Computed values

Calculations on SbAlO3 (Cm) with r²SCAN yield an average nearest-neighbor distance at the 5-coordinate Al site of 1.875 Å.